With rev-vdW-DF2, we obtain for orthorhombic AlFeO6Ti2 (Pmm2) a mass density of 4.076 g/cc, a mean nearest-neighbour (NN) spacing of 1.850 Å, a lattice parameter a of 3.428 Å, a unit cell dimension b of 6.816 Å, a c of 4.787 Å and an average Ti-site bond length (4 nearest neighbors) of 1.997 Å.

With PBE, we obtain for monoclinic CoFe2Ni (P2/m) a mass density of 8.406 g/cc, a mean nearest-neighbour (NN) spacing of 2.496 Å, a lattice parameter a of 4.384 Å, a unit cell dimension b of 2.496 Å, a c of 4.417 Å and a lattice angle β of the conventional cell of 110.4 degrees.